Calculated properties

At the DFT-PBE level, Sc2GaAlN4 [Cm] shows a calculated electronic band gap of 1.02 eV.
According to HSE06@PBE, Mg8S7Se [P3m1, trigonal] (+1% [1-100] uniaxial strain) has a calculated electronic band gap of 3.49 eV.